Simulation summary

| Crystal | Symmetry | System | Functional | Remark | Result |
|---|---|---|---|---|---|
| In2ZnMg5 | C2/m | point defect Cd_In, on 1 of 8 sublattice sites | DFT-PBEsol | - | D(E) averaged from about 0.4 eV below to about 0.4 eV above E_F 0.381 states/eV per atom |
| AuAgCs2Cl2Br4 | I4/mmm | (1 0 0) slab, 3.8 Å thick film | PET-OMat-S+D3(BJ) (machine-learned potential) | - | E_surf 0.2 J/m2 |
| SnGaMg14 | Amm2 | neutral point defect Ga_Mg (site 2 of 7), 32-atom host supercell, chemical potentials taken from the elemental phases | DFT (r2SCAN) | - | E_form -0.1 eV |
| AuLa2Ge | P4/mmm | (1 1 0) slab, 10.3 Å thick film | DFT (r2SCAN) | doubtful | D(E) averaged from about 0.2 eV below to about 0.2 eV above E_F 0.634 states/eV per atom |
| Ta3Ag2 | Fmmm | - | EAM (force field) | doubtful: it relaxed to a cell whose proportions differ from the given one's by over 8% | G_H 46.28 GPa; Young's modulus (Voigt–Reuss–Hill average) 125.0 GPa; C11 173.9 GPa; C12 120.5 GPa; C13 125.0 GPa; C33 163.4 GPa |
| Al9CuAgTi | P4mm | - | TM | - | D(E) averaged from about 0.4 eV below to about 0.4 eV above E_F 0.412 states/eV per atom |
| Zr6Hf2AsP7 | Fmm2 | closely spaced dopants | DFT-PBEsol | - | D(E) averaged from about 0.4 eV below to about 0.4 eV above E_F 0.438 states/eV per atom |
| Al9Ni2Co4 | R3 | - | optB88-vdW | doubtful: it includes the strain energy of another functional's geometry | alloy formation enthalpy from the P-3m1 parent compounds Co2Al3 and Ni2Al3 -3.311 meV/atom |
| CrHfSi | Pnma | (0 0 1) slab, 11.7 Å thick film | HISS | - | electron work function 4.1 eV |
| B2 GaCo | - | - | mBEEF | - | D(E) averaged from about 0.4 eV below to about 0.4 eV above E_F 0.578 states/eV per atom |
| CuCo3La2As4 | P-4m2 | - | DFT (LDA) | doubtful: it includes the strain energy of another functional's geometry | E_f -0.8 eV per atom |
| Rh2MgSrGe2 | P4mm | point defect Ga_Ge (site 1 of 2), on 1 of 8 sublattice sites | HSEsol | - | D(E) averaged from about 0.4 eV below to about 0.4 eV above E_F 0.307 states/eV per atom |